crystal  space group  case  theory  result
BN  -  N recoil, hexagonal BN structure, bonded to 3 B, 192-atom cell at 0 K, at r2SCAN+rVV10's lattice, kicked about 3° off [10-10], 57° from pointing at a bonded neighbour, on a line that passes 0.1 Å from the B atom 2.9 Å ahead, one trajectory after a recoil of 32.6 eV  r2SCAN molecular dynamics  distance of the struck atom from its site (at 2.66 fs) 0.55 Å; distance of the struck atom from its site (at 3.75 fs) 0.75 Å; distance of the struck atom from its site (at 5.5 fs) 1.05 Å; distance of the struck atom from its site (at 8.15 fs) 1.41 Å; distance of the struck atom from its site (at 11.54 fs) 1.72 Å; distance of the struck atom from its site (at 18.65 fs) 1.99 Å
GaN  P6$_{3}$mc  Ga recoil, wurtzite phase, 51.4 eV PKA bonded to 4 N, 192 atoms, T = 0 K, launched ~3° off [000$\bar{1}$] and 69° off the vector to a bonded neighbor, aimed to miss the N atom 3.2 Å ahead by 0.2 Å, one MD run  r2SCAN molecular dynamics  distance of the struck atom from its site (at 57.84 fs) 2.90 Å; distance of the struck atom from its site (at 87.29 fs) 2.91 Å; distance of the struck atom from its site (at 129.34 fs) 2.72 Å; distance of the struck atom from its site (at 194.68 fs) 1.55 Å; distance of the struck atom from its site (at 289.07 fs) 0.94 Å; distance of the struck atom from its site (at 434.8 fs) 0.74 Å